Compound; Case; Method; Remark; Change in adsorption energy relative to the clean surface (positive = weaker binding) [eV]
HCOOH on Ir(111) + 2.5 Me-amd/nm² precoverage; 1.61 nm² cell, Me-amd: N,N'-dimethylacetamidinate; RPBE//rev-vdW-DF2; "the same calculation in rev-vdW-DF2 missed its lab check on clean surfaces; the clean surface's cell may differ in width; it binds differently on the clean surface"; -0.29
RhCp(CO)2 adsorbed on Rh(111) precovered with 7.6 CO per nm²; simulation cell of 1.57 nm² in the surface plane; RPBE//rev-vdW-DF2; "the same calculation in rev-vdW-DF2 missed its lab check on clean surfaces; it may split as it lands"; 1.36
RuCl2(CO)3 on Ru(0001) with 3.9 preadsorbed C2H5 per nm²; simulation cell of 1.02 nm² in the surface plane; optB88-vdW//rev-vdW-DF2; "the same calculation in rev-vdW-DF2 missed its lab check on clean surfaces; an adsorbed state may be short-lived; it may split as it lands"; 0.40
Mo((CH3)3CN)2Cl2 adsorbed on Mo(110) precovered with 11.4 H per nm²; simulation cell of 1.75 nm² in the surface plane; RPBE//rev-vdW-DF2; "the same calculation in rev-vdW-DF2 missed its lab check on clean surfaces; an adsorbed state may be short-lived; it may split as it lands"; 1.44